First-principles data

intermetallic Cd2Zn3Ga3 (R32), +3% biaxial strain parallel to (0001) | rMS-RPBEl (remark: doubtful) | average DOS within approximately ±0.2 eV of the Fermi level 0.357 states/eV per atom
ordered Cd0.5Hg0.5Se (P4/mmm) | r²SCAN | average DOS within approximately ±0.4 eV of the Fermi level 0.383 states/eV per atom